Crystal, Symmetry, System, Functional, Remark, Result, experiment
ordered In0.5Ga0.5Se, No. 187, "Ga-site Al (Al_{Ga}), 1 in 8", PBE+D3(BJ), -, lattice constant a 3.899 Å; lattice constant c 16.26 Å; mean distance from the doped site to its 4 nearest neighbours 2.472 Å; change in volume per atom 0.105 %, -
ScGe2SbSe5, No. 156, -, PBE, doubtful: it includes the strain energy of another functional's geometry, energy of formation -0.63 eV per atom, -
RuCo5Ni, No. 8, "(010)-oriented surface, 3.8 Å film", SevenNet-l3i5 (machine-learned potential), -, surface energy 2.45 J/m², -
15R-SiC, R3m, "N substituting for C (site 4 of 5), 1 in 20", PET-OMat-S (machine-learned potential), -, substitution energy -1.10 eV, -
CdAl2SnSb4, No. 8, "(010)-oriented surface, 4.5 Å film", vdW-DF, -, ionization potential 4.86 eV, -
ordered MgTe0.5S0.5, No. 115, "neutral Te-site vacancy (V_{Te}), 32-atom cell, from the pure elements", PET-MAD-S 1.6 (machine-learned potential), -, defect formation energy 3.98 eV, -
crednerite CuMnO2, -, "Mn-site Mg (Mg_{Mn}), 1 in 9", LDA, not the ground state, density of states within about 0.4 eV of the Fermi level 0.385 states/eV per atom; spin polarisation near the Fermi level 29.37 %; net spin moment of the cell 30.62 μB; largest spin moment on one atom 3.570 μB, -
MnP-type platinum monogermanide, -, "(001)-oriented surface, 12.2 Å film", LDA, -, work function 4.85 eV, -
ScInAl2O6, No. 146, -, PBEsol, doubtful, hole mass (harmonic mean over directions) 2.207 m_e, -
SnSiGe2O8, P-1, -, PBE, -, shear modulus (Hill average) 119.5 GPa; Young's modulus (Hill average) 303.4 GPa; highest zone-centre vibration of the computed cell 751.3 cm⁻¹; Poisson's ratio (Hill average) 0.270; longitudinal speed of sound in a polycrystal 7.770 km/s; transverse speed of sound in a polycrystal 4.361 km/s, -
ordered GaTe0.5Se0.5, No. 156, -, PBE+D3(BJ), -, volume 27.2 Å³ per atom, -
bcc Fe, Im-3m, "(001) surface, 5.7 Å film", PBE, -, work function 3.94 eV, "work function = 4.4 eV ((001) face, approximate value)"